Calculated properties

At the DFT-LDA level, orthorhombic Ru1 Se1 Te1 (space group Pmn2_1, orthorhombic) shows a calculated bandgap of 0.37 eV. At the HSE06+D3(BJ) level, orthorhombic C1 Cu1 N1 O1 (space group Cmcm, orthorhombic) shows a lowest Γ-point phonon frequency excluding acoustic modes (imaginary reported as negative) of -69.00 cm^-1. At the DD-PBE0 level, triclinic Br5 Cd1 Cl1 Rb1 Y1 (space group P1, triclinic) (+1% uniaxial strain along [001]) shows a calculated bandgap of 6.19 eV. According to rMGGAC, tetragonal Au6 Sn1 W1 (space group P4/mmm, tetragonal) has a calculated bandgap of 0.00 eV.